Compound, Case, Method, Remark, "Adsorption energy, defined as E(adsorbate/surface) − E(surface) − E(free adsorbate) [eV]", Adsorption energy referenced to half a gas-phase Cl₂ molecule [eV]
"atomic Cl adsorbed on Ir(111), with a quarter layer of O in fcc hollows (2×2)", coverage 0.98 per nm², r²SCAN+rVV10, not checked against measurements, -3.07, -1.77